When CoI3 (C2/m) is calculated with LDA (remark: doubtful), the hole mass (harmonic mean over directions) is 4.812 m_e.